Computed values

At the vdW-DF2 level, monoclinic Ba₂CI₂N₂ (0 1 0) (C2/m, No. 12) (film thickness 11.9 Å) (remark: doubtful: it includes the strain energy of another functional's geometry) shows a surface energy per unit area of 0.33 J m-2.

According to PBEsol, hexagonal GaMg (11-20) (P-6m2, No. 187) (film thickness 7.9 Å) has a surface energy per unit area of 0.73 J m-2.

According to PBEsol, orthorhombic BNZr₂ (0 0 1) (Cmcm, No. 63) (film thickness 4.8 Å) has a surface energy per unit area of 2.76 J m-2.

At the HSE03 level, tetragonal BaGe₂NiRu (1 0 0) (I-4m2, No. 119) (film thickness 4.0 Å) (remark: doubtful: it includes the strain energy of another functional's geometry) shows a surface energy per unit area of 1.17 J m-2.

According to HSE12s, orthorhombic Ca₂IrLa (0 1 0) (Pnma, No. 62) (film thickness 9.6 Å) (remark: doubtful: it includes the strain energy of another functional's geometry) has a surface energy per unit area of 0.53 J m-2.

According to PBEsol, trigonal C₄SiTaZr₂ (11-20) (P3m1, No. 156) (film thickness 6.8 Å) has a surface energy per unit area of 1.70 J m-2.

According to PBEsol, tetragonal ordered Mg₀.₅Cd₀.₅S (1 0 0) (P-4m2, No. 115) (film thickness 10.2 Å) has a surface energy per unit area of 0.53 J m-2.

According to PBEsol, hexagonal IrNpSn (10-10) (P-62m, No. 189) (film thickness 6.3 Å) has a surface energy per unit area of 1.56 J m-2.

At the HSE06 level, orthorhombic BaRuY₃ (0 0 1) (Pmma, No. 51) (film thickness 6.6 Å) (remark: doubtful: it includes the strain energy of another functional's geometry) shows a surface energy per unit area of 0.54 J m-2.

According to PBEsol, the (100) surface of Rh4InSn6 (I-42m) (10.3 Å film) has a surface energy per unit area of 1.38 J m-2.

According to PBEsol, the (010) surface of FeGeOS (P212121) (7.2 Å film) has a surface energy per unit area of 0.57 J m-2.

At the HSE06 level, tetragonal Al₂NbRh (1 1 0) (P4/mmm, No. 123) (film thickness 4.1 Å) (remark: doubtful: it includes the strain energy of another functional's geometry) shows a surface energy per unit area of 1.89 J m-2.

According to PET-OMAD-S (machine-learned potential), the (010) surface of β-B2O3 (Cmc21) (4.6 Å film) has a surface energy per unit area of 0.65 J m-2. In experiments on B2O3 (phase not stated), the mean surface energy is 0.096 J/m² (solid).

At the r2SCAN level, hexagonal AlAuTi (11-20) (P-6m2, No. 187) (film thickness 4.3 Å) shows a surface energy per unit area of 1.66 J m-2.

According to HSE06, tetragonal GeLaPd₂Sb (1 1 0) (P4/nmm, No. 129) (film thickness 8.9 Å) (remark: doubtful: it includes the strain energy of another functional's geometry) has a surface energy per unit area of 1.09 J m-2.

At the PBEsol level, tetragonal BaCaPt (1 0 0) (P4/nmm, No. 129) (film thickness 4.7 Å) shows a surface energy per unit area of 0.33 J m-2.

According to optB88-vdW, orthorhombic Ba₃OSi (0 0 1) (Pnma, No. 62) (film thickness 3.7 Å) (remark: doubtful: it includes the strain energy of another functional's geometry) has a surface energy per unit area of 0.83 J m-2.

At the r2SCAN level, the (100) surface of Ti4Al (Imma) (4.4 Å film) shows a surface energy per unit area of 1.99 J m-2.

At the HSE06 level, tetragonal AuFe₂Zr₃ (1 0 1) (P4/mmm, No. 123) (film thickness 11.8 Å) (remark: doubtful: it includes the strain energy of another functional's geometry) shows a surface energy per unit area of 2.13 J m-2.

At the LDA level, monoclinic Ba₂CaO₆U (0 1 0) (P2₁/c, No. 14) (film thickness 6.1 Å) shows a surface energy per unit area of 1.24 J m-2.

At the vdW-DF-cx level, rhombohedral C₃PZr₄ (11-20) (R-3m, No. 166) (film thickness 6.7 Å) (remark: doubtful: it includes the strain energy of another functional's geometry) shows a surface energy per unit area of 3.02 J m-2.

According to r²SCAN+SOC, monoclinic BiPSr₂Zn (0 1 0) (P2₁/m, No. 11) (film thickness 6.7 Å) (remark: doubtful: it includes the strain energy of another functional's geometry) has a surface energy per unit area of 0.77 J m-2.

According to PET-OMAD-S (machine-learned potential), tetragonal Pt₃Ti (1 0 0) (I4/mmm, No. 139) (film thickness 5.8 Å) has a surface energy per unit area of 2.42 J m-2.

At the LDA level, monoclinic Cu₃La₂O₆Y (1 1 0) (C2/m, No. 12) (film thickness 10.8 Å) (remark: doubtful: it includes the strain energy of another functional's geometry) shows a surface energy per unit area of 0.87 J m-2.

At the PET-OMat-S (machine-learned potential) level, the (100) surface of PdAu4Ag3 (I4/mmm) (8.1 Å film) shows a surface energy per unit area of 0.93 J m-2.

At the BEEF-vdW level, tetragonal BiLa₂N (1 0 0) (P4/nmm, No. 129) (film thickness 9.5 Å) (remark: doubtful: it includes the strain energy of another functional's geometry) shows a surface energy per unit area of 0.77 J m-2.

According to HSE06, monoclinic N₂OZr₂ (0 1 0) (C2/m, No. 12) (film thickness 6.4 Å) has a surface energy per unit area of 1.30 J m-2.

According to r2SCAN, monoclinic C₃La₂Mo₂ (0 1 0) (C2/m, No. 12) (film thickness 8.6 Å) has a surface energy per unit area of 1.60 J m-2.

At the HSE06 level, rhombohedral Al₄Ge₂RhY (11-20) (R-3m, No. 166) (film thickness 4.1 Å) (remark: doubtful: it includes the strain energy of another functional's geometry) shows a surface energy per unit area of 1.23 J m-2.

According to rMS-RPBEl, tetragonal Mo₂Ti₃Zn (1 0 1) (P4/mmm, No. 123) (film thickness 12.0 Å) (remark: doubtful: it includes the strain energy of another functional's geometry) has a surface energy per unit area of 2.33 J m-2.

According to r²SCAN+D4, tetragonal AsSTh (1 0 1) (P4/nmm, No. 129) (film thickness 3.6 Å) has a surface energy per unit area of 1.07 J m-2.

According to SevenNet-l3i5+D3(BJ) (machine-learned potential), the (001) surface of InRhO3 (Pnma) (7.9 Å film) has a surface energy per unit area of 1.45 J m-2.